We ran r2SCAN on bulk self-diffusion of aluminum (remark: this method missed its lab check) and found that its formation energy of the Al vacancy is 0.74 eV and its formation energy of the Al self-interstitial is 3.59 eV.
When Al self-diffusion along the coincidence interface of Al(111) with Ti-terminated TiN(111) (matched at 13:12 surface cells, rotated by 16.1°, TiN strained by -1.7% and -1.7%) is calculated with PBEsol (remark: the same calculation in r2SCAN missed its lab check; an idealized interface), the formation energy of the Al vacancy is 0.65 eV and the formation energy of the Al self-interstitial is 1.61 eV.